BLYP+D3 run on Mg3ZnS4 (Cmmm) (remark: doubtful) finished: hole eff. mass (directional harmonic avg.) = 0.800 m0
DFT (PBEsol) run on SrCaOsH6 (F-43m) (remark: doubtful) finished: hole eff. mass (directional harmonic avg.) = 6.541 m0
DFT (PBEsol) run on tungsten disulfide (P63/mmc, no. 194), 2D form, thickness 1 layer finished: hole eff. mass (directional harmonic avg.) = 0.415 m0
DFT (PBEsol) run on AlBN2 (Pmc21, no. 26) finished: hole eff. mass (directional harmonic avg.) = 0.893 m0
r2SCAN meta-GGA run on VCoSi (F-43m) (remark: doubtful) finished: hole eff. mass (directional harmonic avg.) = 0.727 m0
SCAN run on RbKPtCl6 (F-43m, no. 216) finished: hole eff. mass (directional harmonic avg.) = 2.643 m0
PW91 run on NaSbTeSe (P2/m, no. 10) (remark: doubtful) finished: hole eff. mass (directional harmonic avg.) = 0.557 m0
DFT-LDA run on Sn4Se5S3 (Cm, no. 8), 2D form, 2-layer-thick film finished: hole eff. mass (directional harmonic avg.) = 0.394 m0
DFT (PBEsol) run on In2Ga3P5 (R3m, no. 160) finished: hole eff. mass (directional harmonic avg.) = 0.203 m0, Hill-averaged shear modulus GH = 41.82 GPa, Hill-averaged Young's modulus = 105.9 GPa, C11 = 136.4 GPa, C12 = 45.92 GPa
rev-vdW-DF2 run on InAlTe2 (P-6m2, no. 187) finished: hole eff. mass (directional harmonic avg.) = 0.213 m0, Hill-averaged shear modulus GH = 13.59 GPa, Hill-averaged Young's modulus = 33.99 GPa, C11 = 58.17 GPa, C12 = 17.53 GPa, C13 = 8.96 GPa
DFT (PBEsol) run on MgCdZn2Se3S (Cm) finished: hole eff. mass (directional harmonic avg.) = 0.313 m0, mixing energy relative to MgCdZn2Se4 and MgCdZn2S4 in the Cm structure = -6.700 meV/atom
DFT (PBEsol) run on Ba3SrAl2Nb2O12 (I4mm, no. 107) (remark: doubtful) finished: hole eff. mass (directional harmonic avg.) = 1.410 m0